Within r2SCAN on r2SCAN+rVV10 geometries, a substrate-free Hf₀.₅Zr₀.₅O₂ film with a thickness of 6 cation layers, cut parallel to the (011) plane of the polar Pca21 crystal (polar axis along c, alternating Hf and Zr planes, 3 H₂O adsorbed on each surface and 1 H⁺ transferred from the positive to the negative surface per 37 Å² cell) (remark: not checked against measurements; some molecules are loosely bound and turn easily; sensitive to the arrangement of H) is found to have a vacuum level at the polarization's positive face minus that at its negative face of -0.30 eV. a substrate-free HfO₂ film with a thickness of 6 cation layers, cut parallel to the (001) plane of the polar Pca21 crystal (polar c axis, 2 NH₃ adsorbed on each surface per 26 Å² cell, surfaces labeled by the as-cut polarization) was studied in r2SCAN+rVV10 (remark: not checked against measurements; the film left that phase as it relaxed, and what it became depends on the search; sensitive to the arrangement of H), where its vacuum level at the polarization's positive face minus that at its negative face equals 0.01 eV. Within r2SCAN+rVV10, a free-standing (111) film of 5 cation layers cut from polar orthorhombic (Pca21) ZrO2 (polar axis c, with 1 HF taken up on each face per 46 Å² cell) (remark: not checked against measurements; it may have no barrier to the lower form; sensitive to the arrangement of H; only metastable) is found to have a vacuum level at the polarization's positive face minus that at its negative face of -1.49 eV and a change in ionisation energy from the bare film (from the bulk band edge, mean of both faces) of 0.38 eV.